DFT results

According to LAK on r2SCAN geometries, an O atom (bonded to 1 In, 1 Ga and 1 Zn; 2.72 Å from the defect) at an O vacancy holding one H (charge -1; as H on metal; the missing O was bonded to 1 In, 2 Ga and 1 Zn; nearest metals Ga at 1.8 Å, Ga at 2.1 Å, In at 2.3 Å, Zn at 2.4 Å and In at 3.7 Å) in amorphous-phase InGaZnO4 (remark: such values missed their lab check; a learned potential made the glass; metals trap two of the electrons, and in HSE06 such forms are almost never as stable as charge +1) has a NQCC C_Q for ¹⁷O of 3.60 MHz.